Computed values

With GGA-PBE, we obtain for NiAs-type chromium monoselenide (101̄0) (13.1 Å thick film) (remark: not the ground state) a magnetic moment of 1.98 μB per atom.

Calculations on N substituting for O (1-fold site) in tetragonal PbTiO3 (P4mm) (8.33% N) with HSE06 hybrid DFT yield a calculated widest gap near the Fermi level of 2.535 eV and a calculated gap between filled and empty levels of 0.000 eV.

With PBE+D3(BJ), we obtain for FeB-type lanthanum monosilicide (001) (8.9 Å thick film) a work function of 3.26 eV.

Calculations on Zn6SeS2Te3 (P31m) with r2SCAN meta-GGA yield a calculated widest gap near the Fermi level of 0.872 eV and a calculated gap between filled and empty levels of 0.872 eV.